formula & case & method & remark & result \\
\hline
α-cristobalite SiO2(101) with 4.9 single silanols per nm² & reaction O-H* + PO(OMe)3 → O-PO(OMe)2* + MeOH (first ligand exchange), 1.63 nm² cell & rev-vdW-DF2//r2SCAN+rVV10 & r2SCAN+rVV10 missed its lab check on barriers & E$_{a}$ from the adsorbed state 1.82 eV; relative energy of the transition state (zero = separated reactants) 0.75 eV; energy barrier of the reverse surface reaction, from adsorbed products 1.67 eV \\
Si(111) with a monolayer of H (one on each outermost Si atom) & etch step (*Si)Ge(OH)3 + HCl(g) → *SiH + GeCl(OH)3(g) (HCl breaking the last Ge-Si back bond), 1.15 nm² cell & HSE06-D3(BJ)//r2SCAN+rVV10 & r2SCAN+rVV10 missed its lab check on barriers & E$_{a}$ (from the adsorbed state) 1.78 eV; transition state energy E$_{TS}$ referenced to the free reactants 1.33 eV; backward activation energy E$_{a}$,b (adsorbed products as reference) 1.65 eV \\